* Ta2Nb5WC2N6 in I4mm, no. 107: revTPSS (remark: doubtful: it includes the strain energy of another functional's geometry) mixing enthalpy with respect to P4mm TaNb3CN3 and P4mm TaW3CN3 22.71 meV atom⁻¹